Calculated properties

[r2SCAN] Y5Zr3N8 in R-3m, Si at an interstitial site (remark: with one N atom pushed out of its site): binding energy of one added Si atom = -5.59 eV, volume that one added Si atom takes up = 27.1 Å³
[r2SCAN] UZrC2 in R-3m, Si at an interstitial site (remark: with one C atom pushed out of its site): binding energy of one added Si atom = -3.71 eV, volume that one added Si atom takes up = 20.2 Å³
[r2SCAN] Ni4B3 in C2/c, interstitial Si (remark: with one B atom pushed out of its site, with the framework broken): binding energy of one added Si atom = -1.79 eV
[r2SCAN] ZrTiN in Pmmn, Si at an interstitial site: binding energy of one added Si atom = -0.40 eV, volume that one added Si atom takes up = 19.2 Å³, change of the cell's net moment with one Si atom added = 0.00 μB